First-principles data

- monoclinic HZO (HfZrO₄) (Pc), N interstitial (Nᵢ), polar orthorhombic phase, Hf and Zr in alternate (001) planes, charge 0, spin 1/2, about C1 symmetry, nucleus: Zr with 7 O at 2.03 to 2.27 Å, 4.58 Å from the atom with the most spin: PBEsol on HSE06 geometries ⁹¹Zr quadrupole coupling constant C_Q 15.7 MHz, Voronoi spin population of the atom 0.004 electrons